Simulation summary

## Hf2ZrTiO8 (Cm), pressure: 2 GPa
DFT-PBEsol results
CBM effective mass: 1.00 m₀